First-principles data

## InGaZnO₄ (indium gallium zinc oxide) (space group P2/m, no. 10), nitrogen interstitial (Nᵢ), with its cations ordered, net spin 0 μB at charge +5 and 1 μB at charge +4
r2SCAN results
remark: one charge is never the lowest (negative U); an unsure charge correction; one charge would lose its carrier to a band; such values missed their lab check
energy of the effective phonon mode at charge +5, 1D configuration coordinate for the +5/+4 transition: 23 meV
reorganization energy in charge state +4, from the optimized geometry of charge state +5: 1.48 eV
S (q = +4, from the q = +5 geometry): 54
energy of the effective phonon mode at charge +4, 1D configuration coordinate for the +5/+4 transition: 24 meV

## baddeleyite-type hafnium(IV) oxide, sodium at the hafnium position (Na_{Hf}), net spin 0 μB at charge -1 and 1 μB at charge -2
r2SCAN results
remark: one charge is never the lowest (negative U); one vibration describes it poorly; such values missed their lab check
energy of the effective phonon mode at charge -1, 1D configuration coordinate for the -1/-2 transition: 56 meV
energy of the effective phonon mode at charge -2, 1D configuration coordinate for the -1/-2 transition: 52 meV